DFT results

Tl2PdCl4 (P4/mmm), gap: HSE06, wavelength: 1550, thickness: 500 by an independent-particle absorption spectrum with spin-orbit coupling (PBE, with HSE06's shift) → calculated blueshift of the optical absorption onset from the electronic band gap, spin–orbit effects included 1.92 eV, variation of the optical absorption onset with polarisation (SOC included) 0.37 eV, optical absorption coefficient at 1550 nm including spin-orbit coupling 0.00 per μm, maximum theoretical photovoltaic efficiency of a 500 nm thick absorber layer including spin-orbit coupling 1.4 %, index of refraction at λ = 1550 nm with spin–orbit interaction 2.07, birefringence Δn at 1550 nm including spin-orbit coupling 0.138